Task: estimate the r²SCAN+rVV10 result for the band of the Si-O stretch of O bonded to Mg and Si (the lower in wavenumber of 2 such; one mode per cell) at the reacting site before the step Mg-O-H* + Hf(NMe2)4 → Mg-O-Hf(NMe2)3* + HNMe2 (earlier: MgCp2 binds at O-H and loses Cp as CpH, then H2O replaces the grafted group's Cp with OH, releasing CpH) on Q³ α-cristobalite SiO2(101) surface (4.9 SiOH nm⁻²) (1.6 nm² per periodic cell) (remark: not checked against measurements; other bonds also changed, which the equation doesn't show).
Answer: surface-normal component of the infrared intensity per cell 91 km/mol